tetragonal PtFe$_{8}$(100) surface (I4/mmm, tetragonal), film 17.1 angstroms in thickness | DFT (PBEsol) | surface energy per unit area: 2.79 J/m^2
rhombohedral NiLaO$_{3}$(11-20) surface, film 8.1 angstroms in thickness | AM05 (remark: doubtful: it includes the strain energy of another functional's geometry) | surface energy per unit area: 1.31 J/m^2
MgIrZn2 (I-4m2), (100) surface, 7.5 Å film | DFT (PBEsol) | surface energy per unit area: 1.52 J/m^2
cubic GaFeMnMo(110) surface (F-43m, cubic), film 4.1 angstroms in thickness | MACE-MPA-0 (machine-learned potential) | surface energy per unit area: 1.91 J/m^2
rhombohedral SnPdSe$_{2}$(11-20) surface (R-3m, rhombohedral), film 7.9 angstroms in thickness | HSE06 hybrid DFT (remark: doubtful: it includes the strain energy of another functional's geometry) | surface energy per unit area: 0.35 J/m^2
Rb2KRhCl6 (P-3m1), (10-10) surface, 12.1 Å film | PET-OMat-S+D3(BJ) (machine-learned potential) | surface energy per unit area: 0.16 J/m^2
orthorhombic Cu$_{2}$SiS$_{2}$Se(010) surface (Imm2, orthorhombic), film 11.0 angstroms in thickness | r2SCAN meta-GGA | surface energy per unit area: 0.37 J/m^2
monoclinic CdNa$_{6}$Ge$_{2}$(010) surface (C2/m, monoclinic), film 7.8 angstroms in thickness | HSE06 hybrid DFT (remark: doubtful: it includes the strain energy of another functional's geometry) | surface energy per unit area: 0.46 J/m^2
orthorhombic InPt$_{5}$(010) surface (Cmmm, orthorhombic), film 11.9 angstroms in thickness | DFT (PBEsol) | surface energy per unit area: 2.17 J/m^2
orthorhombic AlYN$_{2}$(100) surface (Pna2$_{1}$, orthorhombic), film 11.9 angstroms in thickness | PET-OMat-S (machine-learned potential) | surface energy per unit area: 1.31 J/m^2
K2W2O7 (P21/c), (010) surface, 6.9 Å film | DFT-LDA | surface energy per unit area: 0.31 J/m^2
orthorhombic Bi$_{2}$NbCaO$_{8}$(010) surface (Cmmm, orthorhombic), film 10.7 angstroms in thickness | r2SCAN meta-GGA | surface energy per unit area: 0.61 J/m^2